Calculations on the transition state in the aqueous oxidation of the Si-Ge bond of SiH2(GeH3)-GeH3 (a cluster model of SiGe) by Br2 (3 further explicit waters, etchant at 1 mol/L, one-step oxidation; at this point: Si-O forms, Ge-Br forms, Si-Ge breaks, Br-Br breaks and H transfer) with ωB97M-V/SMD//B3LYP-D4 yield a Si-Ge Wiberg bond order (bond to the leaving group) of 0.66, an intrinsic atomic orbital charge on the central Si of 0.32 e and an intrinsic atomic orbital charge on the leaving Ge of 0.33 e.